Computed values

FeNiAl$_5$ in Cmcm, pair: Fe Ni / a learned potential, in random cells that it relaxed and DFT didn't / MLIP ordering energy (MLIP-relaxed cells, no DFT relaxation): 20 meV/atom
Hf$_3$Zr$_9$O$_4$ in R32, pair: Hf Zr / a learned potential, in random cells that it relaxed and DFT didn't / MLIP ordering energy (MLIP-relaxed cells, no DFT relaxation): 0.0 meV/atom
Zr8Sn in Cmcm, pair: Sn Zr / a learned potential, in random cells that it relaxed and DFT didn't / MLIP ordering energy (MLIP-relaxed cells, no DFT relaxation): 32 meV/atom
Ga$_7$AlP$_8$ in F$\bar{4}$3m, pair: Al Ga / a learned potential, in random cells that it relaxed and DFT didn't / MLIP ordering energy (MLIP-relaxed cells, no DFT relaxation): 0.0 meV/atom